hexagonal Hf3Ti3CoSb2 [No. 189], using the Hf3Zr3CoSb2 cell parameters; DFT-r2SCAN; mean nearest-neighbour distance: 2.805 Å; Ti-site bond length averaged over the 13 nearest neighbours: 3.220 Å
trigonal Mn2FeCoNi2 [No. 156], using the Mn2FePtNi2 cell parameters; DFT-r2SCAN; mean nearest-neighbour distance: 2.525 Å; Co-site bond length averaged over the 14 nearest neighbours: 2.726 Å
high-pressure clinoenstatite (MgSiO3) [C2/c], +1.8% shear strain between [001] and [010]; DFT-HSE06; mean nearest-neighbour distance: 1.696 Å; shortest bond length from O to its first coordination sphere: 1.586 Å; longest O–X distance (X = first-shell neighbor): 1.680 Å
cubic YTiF6 [No. 225], -0.5% equibiaxial strain in (110); DFT-r2SCAN (remark: doubtful: the run may have ended in a false, metastable or unconverged electronic or spin state); mean nearest-neighbour distance: 1.990 Å; shortest bond length from F to its first coordination sphere: 1.961 Å; longest F–X distance (X = first-shell neighbor): 2.172 Å; εzz (z normal to the (110) plane): 0.453 %
A15 Zr3Au [Pm-3n], -3% biaxial strain in the (110) plane, other dimensions held; DFT-r2SCAN; mean nearest-neighbour distance: 2.772 Å; shortest bond length from Au to its first coordination sphere: 2.988 Å; longest Au–X distance (X = first-shell neighbor): 3.080 Å
trigonal MgHg4S5 [No. 156], uniaxially strained by -3% along [1-100], zero transverse strain; DFT-r2SCAN; mean nearest-neighbour distance: 2.511 Å; shortest bond length from Mg to its first coordination sphere: 2.424 Å; longest Mg–X distance (X = first-shell neighbor): 2.472 Å
HfSnS2Te2 [Imma], +2.4% biaxial strain in the (001) plane, other dimensions held; DFT-r2SCAN; mean nearest-neighbour distance: 2.668 Å; shortest bond length from Te to its first coordination sphere: 2.899 Å; longest Te–X distance (X = first-shell neighbor): 2.940 Å
rhombohedral Hg4ZnS4Se [No. 160], using the Cd4ZnS4Se cell parameters; DFT-r2SCAN; mean nearest-neighbour distance: 2.485 Å; Hg-site bond length averaged over the 4 nearest neighbours: 2.551 Å
orthorhombic CdO [No. 62], using the HgO cell parameters; rev-vdW-DF2 (remark: doubtful); mean nearest-neighbour distance: 2.149 Å; Cd-site bond length averaged over the 2 nearest neighbours: 2.158 Å
tetragonal Fe5Ir4 [No. 139], applied [110]–[001] shear of +3.6%; DFT-PBEsol (remark: not the ground state); mean nearest-neighbour distance: 2.508 Å; shortest bond length from Fe to its first coordination sphere: 2.474 Å; longest Fe–X distance (X = first-shell neighbor): 2.636 Å
YSc2AlN4 [C2/m], +2% biaxial strain in the (010) plane, other dimensions held; DFT-r2SCAN; mean nearest-neighbour distance: 2.214 Å; shortest bond length from Sc to its first coordination sphere: 2.198 Å; longest Sc–X distance (X = first-shell neighbor): 2.435 Å
tetragonal Rh8Cu [No. 139], using the Co8Cu cell parameters; DFT-PBEsol; mean nearest-neighbour distance: 2.440 Å; Rh-site bond length averaged over the 12 nearest neighbours: 2.459 Å